First-principles data

* Nd-doped tetragonal (P42/nmc) ZrO₂ with Nd on 6.25% of cation sites and compensating vacancies on 1.56% of O sites, zero pressure, one Zr₃₀Nd₂O₆₃ SQS: r²SCAN (remark: not checked against measurements; the cell is held, and may deform if free) mean optical permittivity 5.02
* Tb-doped tetragonal (P42/nmc) Hf₀.₅Zr₀.₅O₂ with Tb on 12.5% of cation sites and compensating vacancies on 3.12% of O sites, zero pressure, one Hf₁₄Zr₁₄Tb₄O₆₂ SQS: r2SCAN+rVV10 (remark: not checked against measurements; the tetragonal cell is distorted, and is tetragonal only on average; nearer to cubic than to tetragonal) mean optical permittivity 4.83